First-principles data

Crystal  Case  observed  Functional  Vacuum work function [eV]
C11b tungsten disilicide  (110)-oriented surface, thickness t = 13.6 Å  WSi2 (I4/mmm): work function = 4.7 eV (approximate mid-value of reported values)  PBE  4.3
BaMg$_{2}$  (10$\bar{1}$0) slab, roughly 11 Å in thickness, outermost Mg sites occupied by In  -  LDA  2.7